[DFT (r2SCAN)] Ba2MgAu6Si (R-3m): wavelength (dip in reflectance) = 530 nm, reflectance (dip in reflectance) = 49 %
[DFT (r2SCAN)] Pd4InSe8 (F-43m): wavelength (dip in reflectance) = 480 nm, reflectance (dip in reflectance) = 44 %
[DFT (r2SCAN)] Ag2Zn2Ga (C2/c): wavelength (dip in reflectance) = 600 nm, reflectance (dip in reflectance) = 68 %
[DFT (r2SCAN)] MgPdPtIn intermetallic (F4̄3m): wavelength (dip in reflectance) = 440 nm, reflectance (dip in reflectance) = 33 %
[DFT (r2SCAN)] CaMgAl intermetallic (Pmmn): wavelength (dip in reflectance) = 440 nm, reflectance (dip in reflectance) = 52 %
[DFT (r2SCAN)] YSc₄Al₂ intermetallic (R3̄m): wavelength (dip in reflectance) = 690 nm, reflectance (dip in reflectance) = 49 %
[DFT (r2SCAN)] niobium aluminum tin carbide (Nb₄AlSnC₂) (P6̄m2): wavelength (dip in reflectance) = 570 nm, reflectance (dip in reflectance) = 45 %
[DFT (r2SCAN)] Y₃MgRhPt₂Zn₂ (Amm2): wavelength (dip in reflectance) = 520 nm, reflectance (dip in reflectance) = 42 %
[DFT (r2SCAN)] Mg6Ir2Pd (P-3m1): wavelength (dip in reflectance) = 470 nm, reflectance (dip in reflectance) = 47 %
[DFT (r2SCAN)] La₂Ir₂Ag intermetallic (Immm): wavelength (dip in reflectance) = 580 nm, reflectance (dip in reflectance) = 45 %
[DFT (r2SCAN)] yttrium palladium boride (YPdB₄) (I4/mmm): wavelength (dip in reflectance) = 440 nm, reflectance (dip in reflectance) = 36 %
[r2SCAN+rVV10] barium silver telluride (Ba₂AgTe₄) (P4̄m2): wavelength (dip in reflectance) = 540 nm, reflectance (dip in reflectance) = 11 %
[DFT (r2SCAN)] YRh2Ga3 (P6/mmm): wavelength (dip in reflectance) = 610 nm, reflectance (dip in reflectance) = 40 %
[r2SCAN+rVV10] Ag₂AuGeSe₄ (I4̄): wavelength (dip in reflectance) = 500 nm, reflectance (dip in reflectance) = 19 %
[r2SCAN+rVV10] ScTe (P4/nmm): wavelength (dip in reflectance) = 630 nm, reflectance (dip in reflectance) = 20 %
[DFT (r2SCAN)] yttrium hafnium zirconium nitride (YHf₂ZrN₄) (Imma): wavelength (dip in reflectance) = 420 nm, reflectance (dip in reflectance) = 7 %